DFT results

PBE run on GaInSb₂ in P3m1, no. 156 finished: V/N = 33.3 Å³ per atom
PET-MAD-S 1.6 (machine-learned potential) run on rock-salt RbCl in Fm-3m, +3% biaxial strain in the (001) plane, other dimensions held finished: elastic strain energy = 8.055 meV per atom, ⟨σ_∥⟩ (tension positive) = 1.077 GPa
PBE+D3(BJ) run on AlB₆N₇ in Fmm2, no. 42, under 2 GPa pressure finished: calculated lowest direct band-gap energy E_dir = 3.506 eV
LAK run on LiNbS2 in P-6m2, -1.5% biaxial strain in the (0001) plane finished: DOS within ~0.4 eV of E_F = 0.308 states/eV per atom